DFT results

Q: What does DD-r²SCANH give for C10H10I2CdN6O2 (P-1)?
A: The calculated direct band gap is 4.069 eV.

Q: What does optB88-vdW give for AgGaS2 (R-3m) (+2.25% shear strain between [11-20] and [1-100])?
A: The calculated direct band gap is 1.146 eV.
In the lab, unstrained AgGaS2 (I-42d) shows a band gap of 2.7 eV (300 K, thermal gap).

Q: What does r²SCAN-L give for CrS2 (Fmm2) (fixed VS2 cell) (remark: doubtful: the gap is so narrow that the bands may be crossed or inverted)?
A: The calculated direct band gap is 0.745 eV.

Q: What does r²SCAN give for Rb3TcO4 (I-42m) (-1% uniaxial strain along [100])?
A: The calculated direct band gap is 1.587 eV.